First-principles data

crystal; symmetry; method; bulk modulus [GPa]; experiment
cubic BAs; #216; PBEsol; 141; bulk modulus 148 GPa (cubic)